Calculated properties

AgCuZn2 (I-4m2) was studied in r²SCAN (remark: doubtful), where its intraband plasma energy for polarisation parallel to the c axis equals 6.997 eV.
ordered Sn0.4Si0.1Ge0.5 (Cm) was studied in GFN1-xTB (tight binding), where its V/N equals 26.8 A^3/atom.